First-principles data

formula & system & theory & remark & smallest-magnitude principal value of the HFC tensor A(¹³⁹La) [MHz] & principal ¹³⁹La hyperfine coupling of second-largest magnitude [MHz] & principal ¹³⁹La hyperfine coupling of largest magnitude [MHz] \\
\hline
hexagonal lanthanum oxide & vanadium dopant on a La site, charge +1, spin 1/2, about Cs symmetry, nucleus: La with 7 O at 2.32 to 2.73 Å, 3.39 Å from the atom with the most spin & HSE06 & hardly checked against measurements for such a metal; the isotropic part lacks core polarization & 39.5 & 41.4 & 46.9 \\